First-principles data

[DFT (PBEsol)] ordered Mg₀.₂₅Cd₀.₂₅Zn₀.₅O (space group P3m1, No. 156): volume per atom = 13 Å³/atom
[PBE+U] Co₃Sn₂S₂ (space group R3̄m, No. 166), treated as non-magnetic (remark: doubtful: it includes the strain energy of another functional's geometry): total energy with respect to the ferromagnetically initialised solution = 211.9 meV per Co atom
[DFT (r2SCAN)] ordered Hf₀.₅Zr₀.₅TaO₄ (space group Pm, No. 6): unit cell dimension a = 5.394 angstrom, b-axis lattice constant = 3.300 angstrom, lattice parameter c = 7.799 angstrom, mass per unit volume = 9.511 g/cc, mean nearest-neighbor separation = 2.068 angstrom, angle between the a and c axes of the conventional cell = 107.2 deg
[SevenNet-0 (machine-learned potential)] CuZr (space group Pm-3m), +1% uniaxial strain along [110]: volume per atom = 18 Å³/atom